Calculated properties

Q: What does rev-vdW-DF2 give for AlFI2/D0_23-ZrAl3(110) (Al-terminated)?
A: The shortest Al_ads–Al_surf distance is 2.79 Å, the nearest-neighbour Al_ads–Zr_surf distance is 2.80 Å, the nearest-neighbour F_ads–Al_surf distance is 1.89 Å, the nearest-neighbour I_ads–Al_surf distance is 2.85 Å, the Al–F bond length in the adsorbate is 1.85 Å and the maximum Al-I bond length within the adsorbate is 2.71 Å.

Task: estimate the rev-vdW-DF2 result for Al(N(CH3)2)3 on the Al termination of Ni2Al3(10-11).
Answer: shortest Al_ads–Al_surf distance 2.54 Å, nearest-neighbour N_ads–Al_surf distance 2.03 Å, maximum Al-N bond length within the adsorbate 2.02 Å and maximum C-N bond length within the adsorbate 1.49 Å